{"compound": "BS", "space_group": "P6₃/mmc", "method": "HSE06+D3", "average volume per atom [Å^3/atom]": 13}
{"compound": "BaGaTe₅Tl", "space_group": "I4/mcm", "method": "HSE06", "theoretical band gap [eV]": 0.2}
{"compound": "Cu₄In₂Sn", "space_group": "Cmcm", "system": "(010) face", "method": "r²SCAN", "work function [eV]": 4.2}
{"compound": "Ca₂P₅Th₄", "space_group": "P3̄m1", "method": "PBEsol", "E_form [eV per atom]": -1.4}